N_i-Ga_Al in AlN (charge +2, spin 1/2, about C1 symmetry, nucleus: Al with 5 N at 1.85 to 2.27 Å, 1.94 Å from the atom with the most spin) was studied in r2SCAN on HSE06 geometries (remark: the isotropic part lacks core polarization), where its isotropic ²⁷Al hyperfine coupling a equals 4.95 MHz and its axial ²⁷Al hyperfine coupling b (A∥ = a + 2b) equals 3.33 MHz.
Within r2SCAN on HSE06 geometries, N_O-Mg_Al in theta-Al2O3 (charge +1, spin 1/2, on the O site with 3 Al at a mean 1.83 Å and the Al site with 6 O at a mean 1.93 Å, about C1 symmetry, nucleus: Al with 5 O at 1.87 to 1.93 Å and 1 N at 2.10 Å, 2.1 Å from the atom with the most spin) (remark: the isotropic part lacks core polarization) is found to have an isotropic ²⁷Al hyperfine coupling a of -14.4 MHz and an axial ²⁷Al hyperfine coupling b (A∥ = a + 2b) of 1.03 MHz.